Relaxed structures from a DFT study of dicobalt hexacarbonyl tert-butylacetylene adsorbed on chlorinated rutile TiO2(110), with 2.6 terminal Cl and 2.6 bridging Cl per nm²

They can include metastable forms and reference structures, such as a clean host or a free molecule. Learned potentials proposed many of the starting structures, and made any amorphous part.

A slab (C12Cl12Co2H34O156Ti72), relaxed in r2SCAN+rVV10 with the first 108 atoms held:
288
Lattice="17.7045 0 0 0 12.9648 0 0 0 35" pbc="T T F"
H 0.857 6.479 5
H 3.808 6.479 5
H 6.759 6.479 5
H 9.71 6.479 5
H 12.66 6.479 5
H 15.611 6.479 5
H 0.857 12.962 5
H 3.808 12.962 5
H 6.759 12.962 5
H 9.71 12.962 5
H 12.66 12.962 5
H 15.611 12.962 5
H 2.945 4.038 5.433
H 5.896 4.038 5.433
H 8.846 4.038 5.433
H 11.797 4.038 5.433
H 14.748 4.038 5.433
H 17.698 4.038 5.433
O 2.939 6.291 5.391
O 5.889 6.291 5.391
O 8.84 6.291 5.391
O 11.791 6.291 5.391
O 14.742 6.291 5.391
O 17.692 6.291 5.391
H 2.945 10.521 5.433
H 5.896 10.521 5.433
H 8.846 10.521 5.433
H 11.797 10.521 5.433
H 14.748 10.521 5.433
H 17.699 10.521 5.433
O 2.938 12.774 5.391
O 5.889 12.773 5.391
O 8.84 12.773 5.391
O 11.791 12.773 5.391
O 14.742 12.773 5.391
O 17.692 12.774 5.391
O 0 3.241 6.001
O 2.951 3.241 6.001
O 5.902 3.241 6.001
O 8.852 3.241 6.001
O 11.803 3.241 6.001
O 14.754 3.241 6.001
O 0 9.724 6.001
O 2.951 9.724 6.001
O 5.901 9.724 6.001
O 8.852 9.724 6.001
O 11.803 9.724 6.001
O 14.754 9.724 6.001
Ti 0 0 7.27
Ti 2.951 0 7.27
Ti 5.902 0 7.27
Ti 8.852 0 7.27
Ti 11.803 0 7.27
Ti 14.754 0 7.27
O 1.475 1.269 7.27
O 4.426 1.269 7.27
O 7.377 1.269 7.27
O 10.328 1.269 7.27
O 13.278 1.269 7.27
O 16.229 1.269 7.27
Ti 1.475 3.241 7.27
Ti 4.426 3.241 7.27
Ti 7.377 3.241 7.27
Ti 10.328 3.241 7.27
Ti 13.278 3.241 7.27
Ti 16.229 3.241 7.27
O 1.475 5.214 7.27
O 4.426 5.214 7.27
O 7.377 5.214 7.27
O 10.328 5.214 7.27
O 13.278 5.214 7.27
O 16.229 5.214 7.27
Ti 0 6.482 7.27
Ti 2.951 6.482 7.27
Ti 5.902 6.482 7.27
Ti 8.852 6.482 7.27
Ti 11.803 6.482 7.27
Ti 14.754 6.482 7.27
O 1.475 7.751 7.27
O 4.426 7.751 7.27
O 7.377 7.751 7.27
O 10.328 7.751 7.27
O 13.278 7.751 7.27
O 16.229 7.751 7.27
Ti 1.475 9.724 7.27
Ti 4.426 9.724 7.27
Ti 7.377 9.724 7.27
Ti 10.328 9.724 7.27
Ti 13.278 9.724 7.27
Ti 16.229 9.724 7.27
O 1.475 11.696 7.27
O 4.426 11.696 7.27
O 7.377 11.696 7.27
O 10.328 11.696 7.27
O 13.278 11.696 7.27
O 16.229 11.696 7.27
O 0 3.241 8.538
O 2.951 3.241 8.538
O 5.902 3.241 8.538
O 8.852 3.241 8.538
O 11.803 3.241 8.538
O 14.754 3.241 8.538
O 0 9.724 8.538
O 2.951 9.724 8.538
O 5.901 9.724 8.538
O 8.852 9.724 8.538
O 11.803 9.724 8.538
O 14.754 9.724 8.538
O 0.01 6.46 9.275
O 2.976 6.466 9.293
O 5.895 6.468 9.285
O 8.87 6.465 9.269
O 11.835 6.463 9.297
O 14.737 6.457 9.295
O 0.03 12.948 9.267
O 2.978 12.944 9.303
O 5.885 12.938 9.297
O 8.861 12.942 9.278
O 11.817 12.947 9.284
O 14.751 12.95 9.272
Ti 7.37 6.46 10.38
Ti 16.165 6.468 10.446
Ti 7.316 12.949 10.443
Ti 16.238 12.943 10.354
O 1.469 1.961 10.538
O 4.433 1.961 10.539
O 7.388 1.959 10.522
O 10.337 1.958 10.528
O 13.294 1.96 10.54
O 16.233 1.954 10.526
Ti 0.015 3.238 10.549
Ti 5.906 3.227 10.544
Ti 11.809 3.243 10.529
O 1.466 4.488 10.542
O 4.434 4.494 10.538
O 7.384 4.498 10.532
O 10.34 4.49 10.536
O 16.236 4.483 10.545
Ti 1.515 6.48 10.467
Ti 10.44 6.465 10.481
O 1.482 8.444 10.534
O 7.38 8.441 10.534
O 10.325 8.447 10.536
O 13.287 8.447 10.548
O 16.239 8.446 10.529
Ti 2.954 9.724 10.531
O 1.487 10.975 10.542
O 7.384 10.968 10.546
O 10.32 10.972 10.541
O 13.289 10.979 10.531
O 16.235 10.984 10.526
Ti 1.595 12.948 10.499
Ti 10.358 12.961 10.493
Ti 2.962 3.216 10.595
Ti 8.852 3.224 10.636
Ti 14.758 3.208 10.573
O 13.294 4.479 10.572
Ti 4.372 6.455 10.642
O 4.441 8.446 10.552
Ti 5.905 9.692 10.575
Ti 8.867 9.72 10.551
Ti 11.816 9.699 10.596
Ti 14.761 9.712 10.56
O 4.441 10.965 10.573
Ti 13.198 12.936 10.595
Ti 13.305 6.47 10.733
Ti -0.001 9.71 10.653
Ti 4.456 12.951 10.733
O 0.008 6.457 11.769
O 2.944 6.468 11.819
O 5.924 6.473 11.837
O 8.846 6.477 11.765
O 11.79 6.461 11.841
O 14.794 6.469 11.836
O 2.942 12.947 11.85
O 8.866 12.938 11.779
O 11.805 12.946 11.81
O 5.942 12.952 11.841
O 14.778 12.953 11.796
O 17.683 12.95 11.78
O 2.968 3.222 12.5
O 5.904 3.227 12.485
O 8.86 3.221 12.533
O 11.799 3.218 12.506
O 2.943 9.711 12.509
O 11.829 9.722 12.504
O 14.764 9.729 12.503
O 17.698 9.732 12.545
O 14.786 3.211 12.582
O 17.69 3.206 12.568
O 5.935 9.705 12.585
O 8.847 9.709 12.568
Ti 0.008 6.467 13.536
Ti 8.864 6.465 13.528
Ti 0.007 12.946 13.548
Ti 14.75 0.019 13.582
Ti 8.87 12.95 13.551
Ti 16.255 3.24 13.696
Ti 5.902 6.496 13.685
Ti 7.406 9.721 13.694
O 1.448 1.242 13.827
O 7.436 1.245 13.79
O 10.307 1.235 13.844
O 13.298 1.244 13.845
Ti 7.259 3.244 13.773
Ti 10.395 3.224 13.802
O 1.462 5.205 13.817
O 7.413 5.215 13.816
O 10.285 5.202 13.809
O 16.268 5.191 13.847
O 1.441 7.723 13.812
O 4.441 7.725 13.845
O 10.313 7.727 13.816
O 16.282 7.728 13.797
Ti 1.534 9.698 13.813
Ti 16.107 9.726 13.826
O 1.429 11.691 13.829
O 4.43 1.218 13.868
O 16.236 1.236 13.895
Ti 1.646 3.224 13.863
Ti 4.453 3.222 13.947
Ti 13.161 3.265 13.892
O 4.442 5.231 13.854
O 13.303 5.206 13.876
O 7.408 7.727 13.861
O 13.279 7.7 13.867
Ti 4.304 9.74 13.89
Ti 10.506 9.71 13.86
O 4.449 11.694 13.886
O 7.425 11.679 13.859
O 10.331 11.698 13.854
O 13.322 11.726 13.896
O 16.227 11.722 13.894
Ti 5.936 0.013 14.022
Ti 2.945 6.455 14.023
Ti 11.787 6.473 14.038
Ti 14.786 6.494 14.034
Ti 13.313 9.705 13.965
Ti 2.936 12.953 14.05
Ti 11.814 12.948 14.08
O 2.989 3.226 15.03
O 5.924 3.229 14.997
O 11.768 3.233 14.997
O 2.916 9.711 14.999
O 11.84 9.71 15.035
O 14.771 9.69 15.027
Cl 0.063 3.238 15.647
Cl 8.918 9.703 15.65
Cl 8.845 3.209 15.65
Cl 14.701 3.159 15.663
Cl 0.003 9.689 15.667
Cl 5.854 9.661 15.658
O 6.044 6.35 15.916
Cl 6.136 0.121 16.243
Cl 11.6 6.432 16.245
Cl 2.815 6.491 16.239
Cl 14.969 6.563 16.239
Cl 11.775 0.032 16.291
Cl 2.774 12.948 16.259
H 6.378 3.157 17.018
C 6.01 5.946 17.01
C 6.298 3.56 18.015
O 2.433 3.325 18.056
H 9.404 4.08 18.162
H 8.539 1.677 18.51
C 3.436 3.32 18.593
Co 5.97 5.401 18.64
C 6.933 3.72 19.174
C 9.368 4.193 19.245
C 4.411 6.002 19.187
Co 5.021 3.286 19.443
H 9.271 5.252 19.478
O 3.431 6.471 19.544
C 5.116 1.546 19.591
C 8.497 1.878 19.582
O 5.136 0.409 19.685
H 10.317 3.843 19.656
C 6.99 6.413 19.671
C 8.224 3.367 19.856
H 7.728 1.244 20.026
H 9.456 1.599 20.023
O 7.618 7.144 20.287
C 4.742 3.736 21.152
C 8.152 3.609 21.362
H 7.908 4.648 21.588
H 7.398 2.971 21.824
H 9.116 3.381 21.821
O 4.587 4.041 22.24

A slab (C12Cl12Co2H34O156Ti72), relaxed in r2SCAN+rVV10 with the first 108 atoms held:
288
Lattice="17.7045 0 0 0 12.9648 0 0 0 35" pbc="T T F"
H 0.857 6.479 5
H 3.808 6.479 5
H 6.759 6.479 5
H 9.71 6.479 5
H 12.66 6.479 5
H 15.611 6.479 5
H 0.857 12.962 5
H 3.808 12.962 5
H 6.759 12.962 5
H 9.71 12.962 5
H 12.66 12.962 5
H 15.611 12.962 5
H 2.945 4.038 5.433
H 5.896 4.038 5.433
H 8.846 4.038 5.433
H 11.797 4.038 5.433
H 14.748 4.038 5.433
H 17.698 4.038 5.433
O 2.939 6.291 5.391
O 5.889 6.291 5.391
O 8.84 6.291 5.391
O 11.791 6.291 5.391
O 14.742 6.291 5.391
O 17.692 6.291 5.391
H 2.945 10.521 5.433
H 5.896 10.521 5.433
H 8.846 10.521 5.433
H 11.797 10.521 5.433
H 14.748 10.521 5.433
H 17.699 10.521 5.433
O 2.938 12.774 5.391
O 5.889 12.773 5.391
O 8.84 12.773 5.391
O 11.791 12.773 5.391
O 14.742 12.773 5.391
O 17.692 12.774 5.391
O 0 3.241 6.001
O 2.951 3.241 6.001
O 5.902 3.241 6.001
O 8.852 3.241 6.001
O 11.803 3.241 6.001
O 14.754 3.241 6.001
O 0 9.724 6.001
O 2.951 9.724 6.001
O 5.901 9.724 6.001
O 8.852 9.724 6.001
O 11.803 9.724 6.001
O 14.754 9.724 6.001
Ti 0 0 7.27
Ti 2.951 0 7.27
Ti 5.902 0 7.27
Ti 8.852 0 7.27
Ti 11.803 0 7.27
Ti 14.754 0 7.27
O 1.475 1.269 7.27
O 4.426 1.269 7.27
O 7.377 1.269 7.27
O 10.328 1.269 7.27
O 13.278 1.269 7.27
O 16.229 1.269 7.27
Ti 1.475 3.241 7.27
Ti 4.426 3.241 7.27
Ti 7.377 3.241 7.27
Ti 10.328 3.241 7.27
Ti 13.278 3.241 7.27
Ti 16.229 3.241 7.27
O 1.475 5.214 7.27
O 4.426 5.214 7.27
O 7.377 5.214 7.27
O 10.328 5.214 7.27
O 13.278 5.214 7.27
O 16.229 5.214 7.27
Ti 0 6.482 7.27
Ti 2.951 6.482 7.27
Ti 5.902 6.482 7.27
Ti 8.852 6.482 7.27
Ti 11.803 6.482 7.27
Ti 14.754 6.482 7.27
O 1.475 7.751 7.27
O 4.426 7.751 7.27
O 7.377 7.751 7.27
O 10.328 7.751 7.27
O 13.278 7.751 7.27
O 16.229 7.751 7.27
Ti 1.475 9.724 7.27
Ti 4.426 9.724 7.27
Ti 7.377 9.724 7.27
Ti 10.328 9.724 7.27
Ti 13.278 9.724 7.27
Ti 16.229 9.724 7.27
O 1.475 11.696 7.27
O 4.426 11.696 7.27
O 7.377 11.696 7.27
O 10.328 11.696 7.27
O 13.278 11.696 7.27
O 16.229 11.696 7.27
O 0 3.241 8.538
O 2.951 3.241 8.538
O 5.902 3.241 8.538
O 8.852 3.241 8.538
O 11.803 3.241 8.538
O 14.754 3.241 8.538
O 0 9.724 8.538
O 2.951 9.724 8.538
O 5.901 9.724 8.538
O 8.852 9.724 8.538
O 11.803 9.724 8.538
O 14.754 9.724 8.538
O 0.011 6.46 9.272
O 2.974 6.466 9.286
O 5.907 6.468 9.287
O 8.874 6.466 9.28
O 11.822 6.463 9.307
O 14.735 6.457 9.291
O 0.03 12.949 9.266
O 2.978 12.944 9.301
O 5.886 12.939 9.296
O 8.862 12.942 9.277
O 11.817 12.948 9.284
O 14.75 12.95 9.271
Ti 7.387 6.463 10.399
Ti 16.165 6.469 10.442
Ti 16.238 12.944 10.353
Ti 7.316 12.95 10.443
O 1.469 1.961 10.536
O 4.433 1.961 10.538
O 7.389 1.96 10.525
O 10.336 1.958 10.53
O 13.294 1.96 10.54
O 16.233 1.954 10.523
Ti 0.015 3.239 10.548
Ti 11.808 3.242 10.529
O 1.467 4.488 10.541
O 4.435 4.494 10.536
O 7.383 4.497 10.54
O 10.339 4.489 10.545
O 16.236 4.483 10.543
Ti 1.514 6.48 10.473
Ti 10.429 6.465 10.511
O 1.481 8.444 10.531
O 4.44 8.447 10.545
O 7.382 8.443 10.538
O 10.324 8.447 10.544
O 13.286 8.447 10.546
O 16.238 8.446 10.527
Ti 2.952 9.724 10.525
O 1.485 10.976 10.537
O 7.385 10.969 10.545
O 10.321 10.973 10.54
O 13.287 10.979 10.53
O 16.235 10.985 10.523
Ti 1.594 12.948 10.498
Ti 10.358 12.963 10.492
Ti 2.964 3.213 10.594
Ti 5.907 3.228 10.552
Ti 8.852 3.226 10.649
Ti 14.759 3.208 10.571
O 13.293 4.479 10.572
Ti 4.371 6.454 10.615
Ti -0.002 9.71 10.649
Ti 5.903 9.693 10.568
Ti 8.868 9.722 10.551
Ti 11.816 9.698 10.595
Ti 14.761 9.714 10.557
O 4.44 10.966 10.569
Ti 13.197 12.936 10.595
Ti 13.302 6.469 10.72
Ti 4.455 12.951 10.73
O 0.01 6.458 11.762
O 2.947 6.468 11.811
O 5.914 6.477 11.824
O 8.844 6.474 11.807
O 14.795 6.47 11.827
O 2.94 12.948 11.847
O 8.866 12.939 11.778
O 11.806 12.945 11.809
O 5.941 12.953 11.838
O 14.779 12.954 11.795
O 17.682 12.952 11.777
O 11.799 6.463 11.851
O 2.971 3.22 12.499
O 5.9 3.219 12.492
O 8.859 3.227 12.543
O 11.8 3.214 12.506
O 2.934 9.714 12.502
O 11.828 9.721 12.505
O 14.764 9.735 12.5
O 17.699 9.735 12.541
O 14.79 3.205 12.578
O 17.691 3.2 12.565
O 5.928 9.711 12.575
O 8.852 9.706 12.57
Ti 0.012 6.47 13.53
Ti 0.007 12.949 13.546
Ti 8.87 12.946 13.549
Ti 14.75 0.019 13.581
Ti 8.86 6.455 13.605
Ti 16.256 3.239 13.693
Ti 5.892 6.492 13.65
Ti 7.401 9.715 13.679
O 1.448 1.242 13.826
O 7.434 1.241 13.792
O 10.311 1.232 13.841
O 13.3 1.243 13.844
Ti 7.251 3.234 13.794
Ti 10.396 3.223 13.807
O 1.463 5.205 13.807
O 7.372 5.213 13.814
O 10.302 5.201 13.82
O 16.276 5.189 13.83
O 1.441 7.726 13.806
O 4.425 7.731 13.836
O 7.377 7.738 13.844
O 10.323 7.725 13.835
O 16.288 7.732 13.776
Ti 1.528 9.705 13.816
Ti 16.107 9.728 13.817
O 1.424 11.69 13.825
O 7.424 11.678 13.845
O 4.428 1.216 13.872
O 16.236 1.236 13.897
Ti 1.648 3.222 13.855
Ti 13.163 3.261 13.887
O 4.433 5.234 13.857
O 13.32 5.203 13.858
O 13.297 7.703 13.851
Ti 4.294 9.736 13.868
Ti 10.51 9.703 13.86
O 4.444 11.694 13.87
O 10.332 11.696 13.852
O 13.324 11.725 13.894
O 16.228 11.722 13.893
Ti 5.936 0.005 14.019
Ti 4.454 3.217 13.956
Ti 2.942 6.457 14.016
Ti 11.81 6.474 14.017
Ti 14.797 6.493 14.014
Ti 13.316 9.709 13.965
Ti 2.939 12.951 14.044
Ti 11.811 12.947 14.076
O 2.983 3.226 15.031
O 5.919 3.224 15.009
O 11.775 3.234 14.997
O 2.916 9.715 14.993
O 11.844 9.707 15.037
O 14.775 9.69 15.024
Cl 0.065 3.244 15.647
Cl 5.849 9.697 15.64
Cl 8.854 3.177 15.659
Cl 14.704 3.164 15.66
Cl 0.001 9.683 15.667
Cl 8.912 9.728 15.652
O 8.751 6.402 15.896
O 5.897 6.459 15.94
Cl 6.133 0.09 16.236
Cl 11.776 6.433 16.241
Cl 2.776 6.489 16.245
Cl 15.038 6.567 16.22
Cl 11.779 0.024 16.288
Cl 2.768 12.925 16.253
C 8.694 6.497 17.044
C 5.937 6.781 17.051
H 6.763 4.003 17.245
H 5.138 4.215 17.912
H 5.956 2.653 18.031
C 6.106 3.734 18.071
Co 6.143 7.201 18.735
H 8.701 3.444 18.825
Co 8.533 6.755 18.763
C 6.2 8.988 18.916
C 9.153 8.419 19.038
O 6.252 10.117 19.053
O 9.535 9.473 19.229
C 6.719 4.139 19.407
C 7.061 5.601 19.428
C 9.926 5.856 19.356
C 4.519 6.935 19.354
C 7.996 3.32 19.649
H 7.735 2.262 19.712
O 10.85 5.301 19.727
O 3.46 6.78 19.744
C 7.268 6.641 20.24
H 4.802 4.438 20.41
C 5.722 3.869 20.545
H 5.462 2.809 20.552
H 8.486 3.609 20.58
H 7.303 6.929 21.278
H 6.152 4.127 21.515

A slab (C12Cl12Co2H34O156Ti72), relaxed in r2SCAN+rVV10 with the first 108 atoms held:
288
Lattice="17.7045 0 0 0 12.9648 0 0 0 35" pbc="T T F"
H 0.857 6.479 5
H 3.808 6.479 5
H 6.759 6.479 5
H 9.71 6.479 5
H 12.66 6.479 5
H 15.611 6.479 5
H 0.857 12.962 5
H 3.808 12.962 5
H 6.759 12.962 5
H 9.71 12.962 5
H 12.66 12.962 5
H 15.611 12.962 5
H 2.945 4.038 5.433
H 5.896 4.038 5.433
H 8.846 4.038 5.433
H 11.797 4.038 5.433
H 14.748 4.038 5.433
H 17.698 4.038 5.433
O 2.939 6.291 5.391
O 5.889 6.291 5.391
O 8.84 6.291 5.391
O 11.791 6.291 5.391
O 14.742 6.291 5.391
O 17.692 6.291 5.391
H 2.945 10.521 5.433
H 5.896 10.521 5.433
H 8.846 10.521 5.433
H 11.797 10.521 5.433
H 14.748 10.521 5.433
H 17.699 10.521 5.433
O 2.938 12.774 5.391
O 5.889 12.773 5.391
O 8.84 12.773 5.391
O 11.791 12.773 5.391
O 14.742 12.773 5.391
O 17.692 12.774 5.391
O 0 3.241 6.001
O 2.951 3.241 6.001
O 5.902 3.241 6.001
O 8.852 3.241 6.001
O 11.803 3.241 6.001
O 14.754 3.241 6.001
O 0 9.724 6.001
O 2.951 9.724 6.001
O 5.901 9.724 6.001
O 8.852 9.724 6.001
O 11.803 9.724 6.001
O 14.754 9.724 6.001
Ti 0 0 7.27
Ti 2.951 0 7.27
Ti 5.902 0 7.27
Ti 8.852 0 7.27
Ti 11.803 0 7.27
Ti 14.754 0 7.27
O 1.475 1.269 7.27
O 4.426 1.269 7.27
O 7.377 1.269 7.27
O 10.328 1.269 7.27
O 13.278 1.269 7.27
O 16.229 1.269 7.27
Ti 1.475 3.241 7.27
Ti 4.426 3.241 7.27
Ti 7.377 3.241 7.27
Ti 10.328 3.241 7.27
Ti 13.278 3.241 7.27
Ti 16.229 3.241 7.27
O 1.475 5.214 7.27
O 4.426 5.214 7.27
O 7.377 5.214 7.27
O 10.328 5.214 7.27
O 13.278 5.214 7.27
O 16.229 5.214 7.27
Ti 0 6.482 7.27
Ti 2.951 6.482 7.27
Ti 5.902 6.482 7.27
Ti 8.852 6.482 7.27
Ti 11.803 6.482 7.27
Ti 14.754 6.482 7.27
O 1.475 7.751 7.27
O 4.426 7.751 7.27
O 7.377 7.751 7.27
O 10.328 7.751 7.27
O 13.278 7.751 7.27
O 16.229 7.751 7.27
Ti 1.475 9.724 7.27
Ti 4.426 9.724 7.27
Ti 7.377 9.724 7.27
Ti 10.328 9.724 7.27
Ti 13.278 9.724 7.27
Ti 16.229 9.724 7.27
O 1.475 11.696 7.27
O 4.426 11.696 7.27
O 7.377 11.696 7.27
O 10.328 11.696 7.27
O 13.278 11.696 7.27
O 16.229 11.696 7.27
O 0 3.241 8.538
O 2.951 3.241 8.538
O 5.902 3.241 8.538
O 8.852 3.241 8.538
O 11.803 3.241 8.538
O 14.754 3.241 8.538
O 0 9.724 8.538
O 2.951 9.724 8.538
O 5.901 9.724 8.538
O 8.852 9.724 8.538
O 11.803 9.724 8.538
O 14.754 9.724 8.538
O 0.011 6.46 9.272
O 2.974 6.466 9.286
O 5.907 6.468 9.287
O 8.874 6.466 9.28
O 11.822 6.463 9.307
O 14.735 6.457 9.291
O 0.03 12.948 9.266
O 2.978 12.944 9.302
O 5.886 12.939 9.296
O 8.862 12.942 9.277
O 11.817 12.948 9.284
O 14.75 12.949 9.271
Ti 7.387 6.463 10.4
Ti 16.165 6.468 10.442
Ti 16.238 12.943 10.353
Ti 7.316 12.95 10.443
Ti 10.358 -0.001 10.491
O 1.47 1.961 10.536
O 4.433 1.961 10.538
O 7.389 1.96 10.525
O 10.336 1.958 10.53
O 13.294 1.96 10.539
O 16.233 1.954 10.523
Ti 0.016 3.239 10.548
Ti 11.808 3.243 10.529
O 1.467 4.488 10.541
O 4.435 4.494 10.536
O 7.383 4.497 10.54
O 10.339 4.49 10.545
O 16.236 4.483 10.543
Ti 1.514 6.48 10.472
Ti 10.429 6.466 10.511
O 1.482 8.444 10.531
O 4.44 8.447 10.545
O 7.382 8.442 10.538
O 10.324 8.447 10.543
O 13.286 8.447 10.546
O 16.238 8.446 10.527
Ti 2.952 9.725 10.526
O 1.485 10.976 10.538
O 7.385 10.969 10.545
O 10.321 10.972 10.54
O 13.288 10.979 10.53
O 16.235 10.984 10.523
Ti 1.594 12.949 10.498
Ti 2.964 3.214 10.594
Ti 5.907 3.227 10.553
Ti 8.852 3.226 10.649
Ti 14.759 3.207 10.571
O 13.293 4.479 10.572
Ti 4.372 6.454 10.615
Ti -0.001 9.711 10.649
Ti 5.904 9.693 10.568
Ti 8.868 9.723 10.55
Ti 11.817 9.698 10.595
Ti 14.761 9.713 10.557
O 4.44 10.966 10.569
Ti 13.198 12.936 10.594
Ti 13.302 6.469 10.72
Ti 4.455 12.951 10.731
O 0.01 6.457 11.762
O 2.947 6.468 11.811
O 5.914 6.476 11.825
O 8.845 6.475 11.808
O 14.795 6.469 11.827
O 2.94 12.947 11.848
O 8.866 12.939 11.778
O 11.806 12.945 11.809
O 5.941 12.953 11.838
O 14.779 12.954 11.794
O 17.683 12.952 11.777
O 11.798 6.463 11.851
O 2.971 3.219 12.499
O 5.9 3.219 12.493
O 8.859 3.227 12.542
O 11.8 3.214 12.505
O 2.936 9.714 12.503
O 11.829 9.721 12.505
O 14.764 9.735 12.5
O 17.699 9.735 12.541
O 14.79 3.205 12.578
O 17.691 3.2 12.565
O 5.928 9.71 12.575
O 8.852 9.705 12.569
Ti 0.011 6.469 13.53
Ti 0.007 12.948 13.545
Ti 8.87 12.946 13.549
Ti 14.751 0.019 13.581
Ti 8.861 6.455 13.606
Ti 16.256 3.238 13.693
Ti 5.892 6.491 13.652
Ti 7.402 9.714 13.679
O 1.448 1.241 13.827
O 7.434 1.24 13.793
O 10.311 1.232 13.84
O 13.301 1.243 13.844
Ti 7.251 3.234 13.796
Ti 10.397 3.223 13.805
O 1.463 5.204 13.805
O 7.373 5.213 13.816
O 10.302 5.201 13.821
O 16.276 5.188 13.83
O 1.44 7.725 13.804
O 4.425 7.73 13.837
O 7.377 7.737 13.846
O 10.323 7.725 13.836
O 16.288 7.732 13.776
Ti 1.528 9.703 13.815
Ti 16.108 9.728 13.817
O 1.424 11.689 13.825
O 7.424 11.677 13.844
O 10.333 11.696 13.85
O 4.428 1.216 13.873
O 16.237 1.236 13.897
Ti 1.648 3.221 13.855
Ti 13.164 3.261 13.886
O 4.433 5.233 13.856
O 13.32 5.203 13.858
O 13.297 7.703 13.851
Ti 4.295 9.736 13.87
Ti 10.511 9.704 13.859
O 4.444 11.693 13.872
O 13.325 11.725 13.893
O 16.229 11.721 13.893
Ti 5.936 0.004 14.019
Ti 4.454 3.216 13.957
Ti 2.942 6.455 14.014
Ti 11.81 6.475 14.017
Ti 14.797 6.493 14.014
Ti 13.317 9.709 13.965
Ti 2.939 12.95 14.045
Ti 11.811 12.947 14.075
O 2.982 3.225 15.032
O 5.92 3.224 15.011
O 11.776 3.234 14.996
O 2.916 9.713 14.994
O 11.844 9.707 15.037
O 14.775 9.69 15.024
Cl 0.065 3.244 15.647
Cl 5.85 9.692 15.642
Cl 8.913 9.735 15.649
Cl 8.856 3.176 15.657
Cl 14.705 3.164 15.66
Cl 0.002 9.682 15.667
O 5.895 6.446 15.94
O 8.75 6.412 15.907
Cl 6.133 0.087 16.236
Cl 11.776 6.433 16.241
Cl 2.771 6.487 16.242
Cl 15.038 6.566 16.22
Cl 11.779 0.024 16.287
Cl 2.768 12.925 16.253
C 8.681 6.547 17.051
C 5.912 6.754 17.055
H 6.813 4.018 17.252
H 5.202 4.136 17.972
H 6.108 2.62 18.054
C 6.199 3.707 18.097
Co 6.087 7.164 18.744
H 8.834 3.567 18.772
Co 8.498 6.843 18.763
C 6.032 8.949 18.944
C 9.016 8.545 19.014
O 6.013 10.078 19.092
O 9.332 9.623 19.197
C 6.832 4.139 19.417
C 7.093 5.618 19.436
C 9.938 6.043 19.384
C 4.482 6.783 19.352
C 8.159 3.392 19.612
H 7.962 2.32 19.669
O 3.435 6.547 19.736
O 10.887 5.55 19.776
C 7.245 6.669 20.245
H 8.658 3.698 20.534
H 4.937 4.329 20.487
H 5.684 2.735 20.588
C 5.89 3.807 20.584
H 7.271 6.959 21.283
H 6.34 4.077 21.541
